Computed values

Within DFT (LDA), Sn2Ru2LaCa in P4mm is found to have a DOS near EF (about ±0.2 eV) of 0.663 states/eV per atom. Zr2Mg3 in R-3m (+1% (0001) biaxial strain) was studied in OFR2, where its DOS near EF (about ±0.2 eV) equals 0.700 states/eV per atom, its strain energy per atom equals 1.452 meV per atom and its mean in-plane stress (negative in compression) equals 1.222 GPa.